DFT results

compound & symmetry & case & method & result \\
\hline
orthorhombic SrZr2VN5 & #44 & - & r2SCAN & formation energy -1.4 eV/atom \\
monoclinic (O2)Al2F8 & #5 & - & r2SCAN+rVV10 & density 2.60 g/cm³; energy above competing phases 85 meV/atom; cohesive energy 4.25 eV/atom \\
nevskite (bismuth monoselenide) & - & - & r2SCAN+rVV10 & net magnetic moment 0.0 μB/atom \\
monoclinic NaV4O8 & #12 & element: Na & r2SCAN+U & mean binding energy of the Na 2.59 eV; mean voltage for removing all the Na 2.59 V; swelling with the Na, against the emptied crystal 2.5 %; energy above rivals with all the Na removed -13 meV per atom; largest strain on taking out all its Na 1.8 % \\